HSE gives Hf on Al's site next to Si on Al's site in α-Al2O3 (space group R-3c) (charge -1, spin 1/2, about C3 symmetry, nucleus: O with 4 Al at 1.83 to 1.99 Å, 4.14 Å from the atom with the most spin, mean of 3 alike) (remark: this charge is never the stable one) a site-projected net spin of p character (PAW sphere) of 0.002 electrons. HSE predicts that the Mg-Si pair (Mg_Hf–Si_Hf) in monoclinic hafnium oxide (space group No. 14) (charge -1, spin 1/2, about C1 symmetry, nucleus: O with 1 O at 2.08 Å and 3 Hf at 2.09 to 2.15 Å, 2.08 Å from the atom with the most spin) (remark: this charge is never the stable one) has a site-projected net spin of p character (PAW sphere) of 0.379 electrons. HSE predicts that the Ge-N pair (Ge_Zr–N_O) in monoclinic zirconia (charge 0, spin 1/2, on the O site with 3 Zr at a mean 2.09 Å, about C1 symmetry, nucleus: N with 1 Ge at 1.93 Å and 2 Zr at 2.25 to 2.28 Å, part of the defect and with the most spin) (remark: this charge is never the stable one) has a site-projected net spin of p character (PAW sphere) of 0.552 electrons. HSE gives the Si-vacancy pair (Si_Y–V_O) in cubic yttrium oxide (charge 0, spin 1/2, on the Y site with 6 O at a mean 2.28 Å, about C1 symmetry, nucleus: O with 1 Si at 1.68 Å and 3 Y at 2.41 to 2.48 Å, 1.68 Å from the atom with the most spin) (remark: this charge is never the stable one) a site-projected net spin of p character (PAW sphere) of 0.027 electrons. HSE predicts that a Na substitutional on Mg in periclase (magnesium oxide) (charge 0, spin 1/2, about Cs symmetry, nucleus: O with 5 Mg at 2.13 to 2.17 Å and 1 Na at 2.23 Å, with the most spin) (remark: HSE06, which gave the structure, may spread the hole too far; its structure isn't quite that of the measured centre) has a site-projected net spin of p character (PAW sphere) of 0.461 electrons. HSE predicts that the Y-vacancy pair (Y_Al–V_Al) in 2H-aluminum nitride (charge -2, spin 1/2, about Cs symmetry, nucleus: N with 4 Al at 1.87 to 2.23 Å, 2.82 Å from the atom with the most spin) has a site-projected net spin of p character (PAW sphere) of 0.042 electrons. HSE gives the Al-vacancy pair (Al_Si–V_O) in zircon (ZrSiO4) (charge +2, spin 1/2, about C1 symmetry, nucleus: O with 1 Si at 1.62 Å and 2 Zr at 2.14 to 2.28 Å, 2.61 Å from the atom with the most spin) a site-projected net spin of p character (PAW sphere) of 0.026 electrons. HSE predicts that the Mg-H pair (Mg_B–H_i) in boron nitride (space group No. 216) (charge +1, spin 1/2, about Cs symmetry, nucleus: N with 3 B at 1.50 to 1.52 Å and 1 Mg at 1.83 Å, 2.99 Å from the atom with the most spin, mean of 2 alike) (remark: probably depends on the cell's size) has a site-projected net spin of p character (PAW sphere) of 0.039 electrons. HSE gives a Mn substitutional on La in hexagonal lanthanum oxide (space group No. 164) (charge +1, spin 3/2, about Cs symmetry, nucleus: O with 1 Mn at 1.83 Å and 3 La at 2.54 to 2.61 Å, 1.83 Å from the atom with the most spin) (remark: this charge is never the stable one) a site-projected net spin of p character (PAW sphere) of 0.039 electrons. HSE gives a Zn substitutional on Ge in rutile germanium dioxide (space group No. 136) (charge 0, spin 1, about Cs symmetry, nucleus: O with 2 Ge at 1.82 to 1.87 Å and 1 Zn at 1.94 Å, 2.52 Å from the atom with the most spin) a site-projected net spin of p character (PAW sphere) of 0.127 electrons. HSE gives a Pd substitutional on Ga in wurtzite gallium nitride (charge -1, spin 1, about Cs symmetry, nucleus: N with 3 Ga at 1.87 to 1.91 Å and 1 Pd at 2.15 Å, 2.15 Å from the atom with the most spin, mean of 2 alike) a site-projected net spin of p character (PAW sphere) of 0.071 electrons. HSE predicts that the Y-vacancy pair (Y_Zr–V_O) in ordered Hf0.5Zr0.5O2 (space group No. 7) (polar orthorhombic phase, Hf and Zr in alternate (001) planes, charge 0, spin 1/2, on the O site with 1 Hf and 2 Zr at a mean 2.11 Å, about C1 symmetry, nucleus: O with 2 Hf at 2.04 to 2.13 Å and 1 Zr at 2.17 Å, 2.13 Å from the atom with the most spin) has a site-projected net spin of p character (PAW sphere) of 0.007 electrons. HSE predicts that the Ga-S pair (Ga_Si–S_O) in α-quartz silica (space group No. 154) (charge 0, spin 1/2, about C1 symmetry, nucleus: O with 2 Si at 1.62 Å, 3.08 Å from the atom with the most spin) has a site-projected net spin of p character (PAW sphere) of 0.017 electrons.